DFT results

* OH-terminated α-cristobalite SiO2(101) with 4.9 OH nm⁻² as single silanols, reaction O-BCl2* + H2 → O-BHCl* + HCl (co-reactant's ligand exchange; following O-H* + BCl3 → O-BCl2* + HCl; the grafted B is bonded to one O of the surface), in-plane supercell area of 1.63 nm²: transition-state theory on RPBE//r²SCAN+rVV10 (remark: r2SCAN+rVV10 missed its lab check on barriers) lg(r/s⁻¹) per vacant site for reaction from the gas phase at 100 °C and 1 Torr -17.7, lg(r/s⁻¹) per vacant site for reaction from the gas phase at 200 °C and 1 Torr -13.2, lg(r/s⁻¹) per vacant site for reaction from the gas phase at 300 °C and 1 Torr -10.2, lg(r/s⁻¹) per vacant site for reaction from the gas phase at 400 °C and 1 Torr -8.1